Simulation summary

AgMgGaSe3 (space group Cc) was studied in r2SCAN+rVV10, where its change of the mean refractive index with pressure equals -0.05 10⁻³ per GPa, its largest stress-optic coefficient equals 38.93 per TPa, its largest acousto-optic figure of merit for longitudinal sound equals 6.51 10⁻¹⁵ s³/kg and its largest Brillouin figure n⁷p²/ρv equals 191 10⁻⁹ m² s/kg. BaZn₂O₃ (space group Cmc2₁) was studied in r2SCAN+rVV10, where its change of the mean refractive index with pressure equals 0.59 10⁻³ per GPa, its largest stress-optic coefficient equals 10.8 per TPa, its largest acousto-optic figure of merit for longitudinal sound equals 1.54 10⁻¹⁵ s³/kg and its largest Brillouin figure n⁷p²/ρv equals 74.6 10⁻⁹ m² s/kg. Within r2SCAN+rVV10, Pb2B2O5 (space group P21/c) is found to have a change of the mean refractive index with pressure of 16.18 10⁻³ per GPa, a largest stress-optic coefficient of 21.41 per TPa, a largest acousto-optic figure of merit for longitudinal sound of 22.64 10⁻¹⁵ s³/kg and a largest Brillouin figure n⁷p²/ρv of 382 10⁻⁹ m² s/kg. Hf3GeO8 (space group P-43m) was studied in r2SCAN+rVV10, where its change of the mean refractive index with pressure equals -0.50 10⁻³ per GPa, its largest stress-optic coefficient equals 1.18 per TPa, its largest acousto-optic figure of merit for longitudinal sound equals 0.15 10⁻¹⁵ s³/kg and its largest Brillouin figure n⁷p²/ρv equals 6.1 10⁻⁹ m² s/kg.